{"compound": "amorphous Te0.69Sb0.11Se0.11S0.09", "method": "r²SCAN+rVV10", "remark": "a learned potential made the glass", "harmonic specific heat at 500 K [J g⁻¹ K⁻¹]": 0.219, "harmonic specific heat at 600 K [J g⁻¹ K⁻¹]": 0.219}
{"compound": "amorphous silicon barium oxynitride (Ba/(Si+Ba) = 0.31, N/(N+O) = 0.5)", "method": "r²SCAN+rVV10", "remark": "a learned potential made the glass", "harmonic specific heat at 100 K [J g⁻¹ K⁻¹]": 0.189, "harmonic specific heat at 150 K [J g⁻¹ K⁻¹]": 0.276, "harmonic specific heat at 200 K [J g⁻¹ K⁻¹]": 0.349, "harmonic specific heat at 250 K [J g⁻¹ K⁻¹]": 0.410, "harmonic specific heat at 300 K [J g⁻¹ K⁻¹]": 0.460, "harmonic specific heat at 400 K [J g⁻¹ K⁻¹]": 0.535}
{"compound": "amorphous Hf0.67Ti0.25Ta0.08O2.04", "method": "r²SCAN+rVV10", "remark": "a learned potential made the glass", "harmonic specific heat at 100 K [J g⁻¹ K⁻¹]": 0.129, "harmonic specific heat at 150 K [J g⁻¹ K⁻¹]": 0.195, "harmonic specific heat at 200 K [J g⁻¹ K⁻¹]": 0.248, "harmonic specific heat at 250 K [J g⁻¹ K⁻¹]": 0.288, "harmonic specific heat at 300 K [J g⁻¹ K⁻¹]": 0.317, "harmonic specific heat at 400 K [J g⁻¹ K⁻¹]": 0.355}
{"compound": "amorphous Si0.57B0.25P0.18O1.97", "method": "r²SCAN+rVV10", "remark": "a learned potential made the glass", "harmonic specific heat at 100 K [J g⁻¹ K⁻¹]": 0.281, "harmonic specific heat at 150 K [J g⁻¹ K⁻¹]": 0.429, "harmonic specific heat at 200 K [J g⁻¹ K⁻¹]": 0.557, "harmonic specific heat at 250 K [J g⁻¹ K⁻¹]": 0.665, "harmonic specific heat at 300 K [J g⁻¹ K⁻¹]": 0.758, "harmonic specific heat at 400 K [J g⁻¹ K⁻¹]": 0.905}
{"compound": "amorphous Ge13Sb9Te71Se7", "method": "r²SCAN+rVV10", "remark": "a learned potential made the glass", "harmonic specific heat at 500 K [J g⁻¹ K⁻¹]": 0.212, "harmonic specific heat at 600 K [J g⁻¹ K⁻¹]": 0.213}
{"compound": "amorphous Si53Al24B18Zr5 oxynitride with 22% N", "method": "r²SCAN+rVV10", "remark": "a learned potential made the glass", "harmonic specific heat at 100 K [J g⁻¹ K⁻¹]": 0.237, "harmonic specific heat at 150 K [J g⁻¹ K⁻¹]": 0.387, "harmonic specific heat at 200 K [J g⁻¹ K⁻¹]": 0.518, "harmonic specific heat at 250 K [J g⁻¹ K⁻¹]": 0.630, "harmonic specific heat at 300 K [J g⁻¹ K⁻¹]": 0.725, "harmonic specific heat at 400 K [J g⁻¹ K⁻¹]": 0.867}
{"compound": "amorphous carbon-hydrogen (95 at.% C and 5 at.% H, 3.254 g/cc)", "method": "r²SCAN+rVV10", "remark": "a learned potential made the glass; the glass is under strong stress", "harmonic specific heat at 100 K [J g⁻¹ K⁻¹]": 0.0418, "harmonic specific heat at 150 K [J g⁻¹ K⁻¹]": 0.133, "harmonic specific heat at 200 K [J g⁻¹ K⁻¹]": 0.270, "harmonic specific heat at 250 K [J g⁻¹ K⁻¹]": 0.433, "harmonic specific heat at 300 K [J g⁻¹ K⁻¹]": 0.606, "harmonic specific heat at 400 K [J g⁻¹ K⁻¹]": 0.931}
{"compound": "amorphous Co58Si18B16Zr8", "method": "r2SCAN", "remark": "a learned potential made the glass", "harmonic specific heat at 100 K [J g⁻¹ K⁻¹]": 0.219, "harmonic specific heat at 150 K [J g⁻¹ K⁻¹]": 0.317, "harmonic specific heat at 200 K [J g⁻¹ K⁻¹]": 0.377, "harmonic specific heat at 250 K [J g⁻¹ K⁻¹]": 0.416, "harmonic specific heat at 300 K [J g⁻¹ K⁻¹]": 0.441, "harmonic specific heat at 400 K [J g⁻¹ K⁻¹]": 0.470}
{"compound": "amorphous Se0.4Sb0.25As0.23Ge0.12", "method": "r²SCAN+rVV10", "remark": "a learned potential made the glass", "harmonic specific heat at 500 K [J g⁻¹ K⁻¹]": 0.279, "harmonic specific heat at 600 K [J g⁻¹ K⁻¹]": 0.280}
{"compound": "amorphous Al0.5Si0.3Y0.2O1.65", "method": "r²SCAN+rVV10", "remark": "a learned potential made the glass", "harmonic specific heat at 500 K [J g⁻¹ K⁻¹]": 0.827, "harmonic specific heat at 600 K [J g⁻¹ K⁻¹]": 0.871}
{"compound": "amorphous Al0.8P0.2O1.7", "method": "r²SCAN+rVV10", "remark": "a learned potential made the glass", "harmonic specific heat at 100 K [J g⁻¹ K⁻¹]": 0.239, "harmonic specific heat at 150 K [J g⁻¹ K⁻¹]": 0.402, "harmonic specific heat at 200 K [J g⁻¹ K⁻¹]": 0.546, "harmonic specific heat at 250 K [J g⁻¹ K⁻¹]": 0.666, "harmonic specific heat at 300 K [J g⁻¹ K⁻¹]": 0.763, "harmonic specific heat at 400 K [J g⁻¹ K⁻¹]": 0.903}
{"compound": "Fe0.69Hf0.17B0.14 glass", "method": "r2SCAN", "remark": "a learned potential made the glass", "harmonic specific heat at 100 K [J g⁻¹ K⁻¹]": 0.181, "harmonic specific heat at 150 K [J g⁻¹ K⁻¹]": 0.244, "harmonic specific heat at 200 K [J g⁻¹ K⁻¹]": 0.280, "harmonic specific heat at 250 K [J g⁻¹ K⁻¹]": 0.302, "harmonic specific heat at 300 K [J g⁻¹ K⁻¹]": 0.315, "harmonic specific heat at 400 K [J g⁻¹ K⁻¹]": 0.331}
{"compound": "Fe0.61B0.31Zr0.08 glass", "method": "r2SCAN", "remark": "a learned potential made the glass", "harmonic specific heat at 100 K [J g⁻¹ K⁻¹]": 0.219, "harmonic specific heat at 150 K [J g⁻¹ K⁻¹]": 0.320, "harmonic specific heat at 200 K [J g⁻¹ K⁻¹]": 0.387, "harmonic specific heat at 250 K [J g⁻¹ K⁻¹]": 0.431, "harmonic specific heat at 300 K [J g⁻¹ K⁻¹]": 0.460, "harmonic specific heat at 400 K [J g⁻¹ K⁻¹]": 0.496}
{"compound": "amorphous Ta0.76Nb0.24Ox", "method": "r²SCAN+rVV10", "remark": "a learned potential made the glass", "harmonic specific heat at 500 K [J g⁻¹ K⁻¹]": 0.384, "harmonic specific heat at 600 K [J g⁻¹ K⁻¹]": 0.398}
{"compound": "amorphous La0.5Nb0.37Ba0.13O1.81", "method": "r²SCAN+rVV10", "remark": "a learned potential made the glass", "harmonic specific heat at 100 K [J g⁻¹ K⁻¹]": 0.183, "harmonic specific heat at 150 K [J g⁻¹ K⁻¹]": 0.256, "harmonic specific heat at 200 K [J g⁻¹ K⁻¹]": 0.309, "harmonic specific heat at 250 K [J g⁻¹ K⁻¹]": 0.346, "harmonic specific heat at 300 K [J g⁻¹ K⁻¹]": 0.372, "harmonic specific heat at 400 K [J g⁻¹ K⁻¹]": 0.406}
{"compound": "amorphous In0.74Si0.18Sn0.08O1.63", "method": "r²SCAN+rVV10", "remark": "a learned potential made the glass", "harmonic specific heat at 500 K [J g⁻¹ K⁻¹]": 0.462, "harmonic specific heat at 600 K [J g⁻¹ K⁻¹]": 0.478}